DFT results

## 1L-PbBi2Te4/1L-PtO2
HSE06 with r2SCAN's spin-orbit shift results
calculated lower sheet's gap: 3.43 eV

## Mg2Si(110) [Fm-3m] on RbNdO2(10-14) [R-3m]
r2SCAN+rVV10 with HSE06 band edges results
remark: 4f levels left out
valence offset (film less substrate): 3.23 eV
conduction offset (film less substrate): -1.02 eV

## BaMg2P2(0001) [P-3m1] on a SiGe(110) [F-43m] substrate
r2SCAN+rVV10 results
work of separation: 1.10 J/m²
shortest distance across: 2.27 Å
interface dipole: -1.70 eV

## WS2(0001) [P63/mmc] on a Bi2Te3(0001) [R-3m] substrate
r2SCAN+rVV10 results
work of separation: 0.251 J/m²
shortest distance across: 3.57 Å
interface dipole: 0.0712 eV

## C2/m Sc2Si2O7(010) on P63mc BeO(10-10)
r2SCAN+rVV10 results
work of separation: 1.46 J/m²
shortest distance across: 1.67 Å
interface dipole: -1.58 eV

## P21/m HfSe3(001) on Fd-3m Ca2Ta2O7(110)
r2SCAN+rVV10 with HSE06 band edges results
valence offset (film less substrate): 0.178 eV
conduction offset (film less substrate): -2.71 eV

## Ag/Cu
r2SCAN results
interface energy: 0.433 J/m²
work of separation: 2.04 J/m²

## Cu2SiS3 (Cmc21)
r2SCAN results
work of adhesion to Ag(001) by r2SCAN: 0.36 J/m²

## ScAlN2(010) [Pmc21] [wurtzite (10-10)] on an InP(110) [F-43m] substrate
r2SCAN+rVV10 results
work of separation: 1.24 J/m²
shortest distance across: 1.76 Å
interface dipole: -2.68 eV

## SrTi0.75Sn0.25O3/La0.5Bi0.5Al0.5Ga0.5O3, pseudomorphic on SrTiO3(001)
a dielectric-dependent hybrid + SOC results
remark: this method failed a lab check: barrier for electrons
electron barrier from the first layer into the second: 0.860 eV

## Ta3La on amorphous SiO2
r2SCAN results
remark: a learned potential made the glass
effective work function: 3.22 eV
work function of the parted electrode: 2.56 eV
unrelaxed work of separation: 2.07 J/m²

## I4/m Ti5Te4(100) on Pnma Sr3SiO(100)
r2SCAN+rVV10 results
shortest distance across: 2.87 Å
interface dipole: 2.11 eV

## SrTa2O6(100) [Pnma] on a SrTiO3(110) [Pm-3m] substrate
r2SCAN+rVV10 results
work of separation: 2.70 J/m²
shortest distance across: 2.02 Å
interface dipole: 0.148 eV

## SrH2(011) [Pnma] on a LaAsTe(101) [Pnma] substrate
r2SCAN+rVV10 results
work of separation: 0.933 J/m²
shortest distance across: 2.38 Å
interface dipole: -0.464 eV

## Rb2O(111) [Fm-3m] on an InP(110) [F-43m] substrate
r2SCAN+rVV10 results
work of separation: 0.300 J/m²
shortest distance across: 3.40 Å
interface dipole: -2.23 eV

## Au(111) [Fm-3m] contact on BaSnF6(11-20) [R-3]
r2SCAN+rVV10 with HSE06 band edges results
remark: this method failed a lab check: a barrier's change between two metals on one substrate
electron barrier: 1.84 eV
hole barrier: 5.91 eV

## CuS2(110) [Pa-3] contact on Sc2O3(110) [Ia-3]
r2SCAN+rVV10 with HSE06 band edges results
remark: this method failed a lab check: a barrier's change between two metals on one substrate
electron barrier: 3.19 eV
hole barrier: 2.50 eV

## Pm-3m HoTl(100) on Fm-3m TiN(100)
r2SCAN+rVV10 results
work of separation: 2.14 J/m²
shortest distance across: 2.33 Å
contact potential: 0.646 eV

## Au(110) [Fm-3m] on a Ba2ZnN2(110) [I4/mmm] substrate, coincidence cell 2
r2SCAN+rVV10 results
shortest distance across: 2.13 Å
interface dipole: 2.47 eV

## InAlP2(001)/Lu interface
r2SCAN with HSE06 band edges results
remark: this method failed a lab check: a barrier's change between two contacts on one III–V crystal; this method failed a lab check: a barrier's change between two nitrides or other such compounds on Si or Ge
electron barrier: 0.801 eV
hole barrier: 1.43 eV

## PdS2(001) [Pbca] on MoSe2(0001) [P63/mmc]
r2SCAN+rVV10 with HSE06 band edges results
valence offset (film less substrate): -0.0160 eV
conduction offset (film less substrate): -0.512 eV

## CaAg(001) [Cmcm] on a Si3N4(10-10) [P63/m] substrate
r2SCAN+rVV10 results
shortest distance across: 2.34 Å
interface dipole: -2.25 eV

## NaHF2(01-12) [R-3m] on BaSnO3(110) [Pm-3m]
r2SCAN+rVV10 with HSE06 band edges results
valence offset (film less substrate): -3.59 eV
conduction offset (film less substrate): 3.24 eV

## Mg2Ge(110) [Fm-3m] on Sb2S3(100) [Pnma], coincidence cell 2
r2SCAN+rVV10 with HSE06 band edges results
valence offset (film less substrate): 0.871 eV
conduction offset (film less substrate): -0.493 eV

## CoGe(110) [C2/m] on a SrSi6N8(110) [Imm2] substrate
r2SCAN+rVV10 results
shortest distance across: 1.89 Å

## 1L-LaOBr/1L-ZrS3
r2SCAN+rVV10 with HSE06 band edges results
remark: this method failed a lab check: barrier for holes
hole barrier from the lower sheet into the upper: 1.28 eV

## GaN(111)A [F-43m] on a Ca2SnO4(010) [Pbam] substrate
r2SCAN+rVV10 results
work of separation: 2.49 J/m²
shortest distance across: 1.86 Å
interface dipole: 0.810 eV

## HfS2(0001) [P-3m1] on Dy2O3(110) [Ia-3]
r2SCAN+rVV10 with HSE06 band edges results
remark: 4f levels left out
valence offset (film less substrate): -0.110 eV
conduction offset (film less substrate): -3.76 eV

## Pm-3m MgPd(100) on Pmn21 Cu2CdGeS4(010)
r2SCAN+rVV10 with HSE06 band edges results
remark: this method failed a lab check: a barrier's change between two metals on one substrate
electron barrier: 0.549 eV
hole barrier: 1.15 eV

## BaCu2S2(001) [Pnma] on a CaMgC2O6(10-14) [R-3] substrate
r2SCAN+rVV10 results
work of separation: 0.690 J/m²
shortest distance across: 2.03 Å
interface dipole: 0.773 eV

## R-3 CrI3(0001) on P-3m1 SrMg2Sb2(0001)
r2SCAN+rVV10 results
work of separation: 0.357 J/m²
shortest distance across: 2.91 Å
interface dipole: 1.03 eV

## RuSb2(010) [Pnnm] on MoTe2(0001) [P63/mmc], coincidence cell 2
r2SCAN+rVV10 with HSE06 band edges results
valence offset (film less substrate): -0.0142 eV
conduction offset (film less substrate): -0.701 eV